DFT results

With rev-vdW-DF2, we obtain for the reaction Al(N(CH3)2)(Cp)* → Al(Cp)* + N(CH3)2* on Al/Cu-terminated θ-CuAl2(101) a Al-N distance in the transition state (breaking bond) of 3.11 Å, a magnitude of the transition state's imaginary frequency (rigid slab) of 110 cm-1, a net Bader charge on the adsorbate in the transition state of -0.06 e and a zero-point correction to the forward barrier of -0.02 eV.
With rev-vdW-DF2, we obtain for the elementary step Al(N(CH₃)₂)(C₂H₅)₂* → Al(C₂H₅)₂* + N(CH₃)₂* on Al-terminated D0_23 ZrAl₃(110) (remark: a stray imaginary mode, so a lower structure may lie near; a reactant or product has no intact minimum; further bonds break past the saddle) a Al-N distance in the transition state (breaking bond) of 3.05 Å, a magnitude of the transition state's imaginary frequency (rigid slab) of 133 cm-1, a net Bader charge on the adsorbate in the transition state of -1.32 e and a zero-point correction to the forward barrier of -0.05 eV.